Computed values

intermediate of the gas-phase silylation Ta(N(CH3)2)5 + SiH2Cl2 → Ta(N(CH3)2)4(SiHCl2) + HN(CH3)2, singlet, whose only reacting bonds are the old Ta-N and the new H-N | ωB97X-D3(BJ) | Ta-N distance (bond that the reaction breaks): 2.37 Å | Ta-N Mayer bond order (bond that the reaction breaks): 0.39 | H-Si distance (bond that the reaction breaks): 2.40 Å | H-Si Mayer bond order (bond that the reaction breaks): 0.19 | Ta-Si distance (bond that the reaction forms): 4.32 Å | Ta-Si Mayer bond order (bond that the reaction forms): 0.00